First-principles data

At the HSE06 level, a substitutional gold impurity at the tantalum site in orthorhombic LaTaO4 (1 in 4) shows a lattice constant a of 3.907 Å, a lattice constant b of 14.66 Å, a lattice constant c of 5.612 Å, a mean distance from the doped site to its 6 nearest neighbours of 1.986 Å and a change in volume per atom of -2.244 %.
At the r2SCAN level, monoclinic ZrPt6Zn5 [C2/m, monoclinic] shows a lattice constant a of 4.076 Å, a lattice constant b of 12.12 Å and a lattice constant c of 7.227 Å.
According to r2SCAN, CrNbCN [P4/mmm] has a lattice constant a of 3.112 Å and a lattice constant c of 4.244 Å.
At the r2SCAN level, a substitutional antimony impurity at the selenium site (next to 1 Ag, 2 Al and 1 Sn) in orthorhombic AgAlSnSe4 [Imma, orthorhombic] (1 in 16) shows a lattice constant a of 7.733 Å, a lattice constant b of 8.004 Å, a lattice constant c of 11.10 Å, a mean distance from the doped site to its 4 nearest neighbours of 2.787 Å and a change in volume per atom of 1.722 %.
According to r2SCAN, triclinic Sc6GeAs2Te3 [P-1, triclinic] has a lattice constant a of 3.992 Å, a lattice constant b of 8.117 Å and a lattice constant c of 9.047 Å.
At the r2SCAN level, a substitutional copper impurity at the cadmium site (4-fold site) in orthorhombic Cd2OS [Pnma, orthorhombic] (1 in 16) shows a lattice constant a of 5.761 Å, a lattice constant b of 3.700 Å, a lattice constant c of 13.84 Å, a mean distance from the doped site to its 2 nearest neighbours of 1.951 Å and a change in volume per atom of -2.638 %.
According to PBEsol, a substitutional zinc impurity at the aluminum site (12-fold site) in tetragonal HfFe4Al8 [I4/mmm, tetragonal] (1 in 32) has a lattice constant a of 8.489 Å, a lattice constant c of 4.921 Å, a mean distance from the doped site to its 12 nearest neighbours of 2.669 Å and a change in volume per atom of -0.074 %.
At the r2SCAN level, a substitutional lutetium impurity at the yttrium site (site 2 of 4) in orthorhombic Y4CuSn8 [Pmm2, orthorhombic] (1 in 8) shows a lattice constant a of 4.318 Å, a lattice constant b of 4.389 Å, a lattice constant c of 17.25 Å, a mean distance from the doped site to its 10 nearest neighbours of 3.215 Å and a change in volume per atom of -0.586 %.